We ran RPBE on MoN2Zr (space group P-6m2, no. 187) ([1-100], [11-20] shear strain component = +4.5%) and found that its calculated band gap is 0.00 eV. We ran r2SCAN meta-GGA on InN3ScY (space group C2/m, no. 12) ([010], [001] shear strain component = +0.75%) and found that its calculated band gap is 1.66 eV. We ran HSE06@PBE on Al2Ga3InN6 (space group P3m1, no. 156) (+2.4% (0001) biaxial strain, out-of-plane dimension fixed) and found that its calculated band gap is 1.91 eV. When MnTiO4 (space group Cmmm) is calculated with LAK, the calculated band gap is 1.07 eV. When As3I3ScV (space group Pm, no. 6) ((001)-plane biaxial strain: -1.2%) is calculated with PBE+D3(BJ), the calculated band gap is 0.00 eV. When Cu2GaO4Y (space group P-3m1, no. 164) is calculated with DFT (PBEsol), the calculated band gap is 0.61 eV. We ran PW91 on SrWO4 (space group I41/a) (at 6 GPa) and found that its calculated band gap is 4.47 eV. When MgO2Sn (space group Pm, no. 6) (at p = 16 GPa) is calculated with HSE06+D3(BJ), the calculated band gap is 1.17 eV. When PbSi7 (space group Amm2, no. 38) is calculated with HSE06 hybrid DFT (remark: doubtful: the gap is so narrow that the bands may be crossed or inverted), the calculated band gap is 0.13 eV. We ran HSE06@PBE on Al2AsP (space group R3m, no. 160) ((0001)-plane biaxial strain: +0.5%) and found that its calculated band gap is 2.09 eV. We ran DFT (PBEsol) on CSi3 (space group P3m1, no. 156) (at p = 1.5 GPa) and found that its calculated band gap is 0.00 eV. We ran r2SCAN meta-GGA on Bi2SbTe3 (space group P-3m1) (-2.4% biaxial strain in the (0001) plane) and found that its calculated band gap is 0.00 eV.